First-principles data

Rb2TbScTe4 [P2/m], F_Te center, 2m site at (0.24, 0, 0.7) by hybrid DFT (HSE06) (remark: 4f levels left out) => (0/1+) thermodynamic transition level above the valence band edge 1.66 eV, (0/1+) thermodynamic transition level below the conduction band edge 0.05 eV
MgCuP [Pnma], Cu_Mg center by DD-RSH-CAM => (1−/0) thermodynamic transition level above the valence band edge 0.01 eV, (1−/0) thermodynamic transition level below the conduction band edge 0.49 eV
LiMg2RuH7 [P6_3/mmc], V_H center, Wyckoff position 2c (1/3, 2/3, 0.25), in equilibrium with the host's decomposition products by r2SCAN with HSE06 band edges (remark: further charges may be stable) => midgap formation energy -0.22 eV
Al(OH)3 [P2_1/c] by r2SCAN+rVV10 => monolayer thickness t (top to bottom atomic plane) 3.95 angstrom, center-to-center distance between adjacent layers in the bulk 4.78 angstrom, min. interlayer contact length 1.74 angstrom